Al(CH3)3 on Ru(0001) in the presence of preadsorbed acac (2.5 ligands/nm²), 1.59 nm² cell, acac: acetylacetonate; RPBE//rev-vdW-DF2 (remark: the same calculation in rev-vdW-DF2 missed its lab check on clean surfaces; an adsorbed state may be short-lived); adsorption energy (negative values indicate binding) -0.23 eV
Rh(CH2CHCH2)3(ads) on Rh(100); r2SCAN+rVV10//rev-vdW-DF2 (remark: the same calculation in rev-vdW-DF2 missed its lab check; a bond is so stretched that an adsorbate may be little more than its pieces); adsorption energy (negative values indicate binding) -4.93 eV; E_f [reference phases: Rh(s), CH4(g), H2(g)] 6.56 eV
SiH3Cl adsorbate on the Si-terminated (111) surface of CoSi2 precovered with 4.0 C₅H₅ per nm², periodic surface cell of 1.49 square nanometres; rev-vdW-DF2 (remark: this method missed its lab check on clean surfaces; the layer has a lower arrangement that the search missed); adsorption energy (negative values indicate binding) -0.39 eV